Calculated properties

DFT (r2SCAN) run on La2IrIn8 in Cmmm, #65, Sr substitutional on La (Sr_La), 1/6 substitution finished: density of electronic states g(E) within roughly 0.4 eV on either side of the Fermi level = 0.386 states/eV per atom
DFT (r2SCAN) run on Sc3MnS6 in R3, Pb substituting for Sc (site 1 of 3), 1 in 9 finished: density of electronic states g(E) within roughly 0.4 eV on either side of the Fermi level = 0.249 states/eV per atom, spin polarization near the Fermi level = 83.00 %, total spin magnetic moment of the cell = 11.03 μB, highest spin moment of any atom = 4.103 μB
TM run on VCr2AlB4 in Pmmm, #47, Zr substitutional on vanadium (Zr_V), 1/4 substitution finished: density of electronic states g(E) within roughly 0.4 eV on either side of the Fermi level = 0.389 states/eV per atom
DFT (PBEsol) run on Ca2Pd6Si in R-3m, Ge substituting for Si, 1 in 4 finished: density of electronic states g(E) within roughly 0.4 eV on either side of the Fermi level = 0.234 states/eV per atom
r2SCAN+SOC run on Zr4Ga2BC in P2/m, #10 finished: density of electronic states g(E) within roughly 0.4 eV on either side of the Fermi level = 0.454 states/eV per atom
DFT (r2SCAN) run on Fe4Pt5Ni in P4/mmm, #123 finished: density of electronic states g(E) within roughly 0.4 eV on either side of the Fermi level = 0.730 states/eV per atom, spin polarization near the Fermi level = -59.25 %, highest spin moment of any atom = 3.298 μB
HISS run on CaAl2Si2 in P63/mmc, #194, Ge substitutional on Si (Ge_Si), 1/12 substitution finished: density of electronic states g(E) within roughly 0.4 eV on either side of the Fermi level = 0.074 states/eV per atom
optPBE-vdW run on Ba5Ga5Sn in P-6m2, #187, As substitutional on Sn (As_Sn), 1/4 substitution finished: density of electronic states g(E) within roughly 0.4 eV on either side of the Fermi level = 0.399 states/eV per atom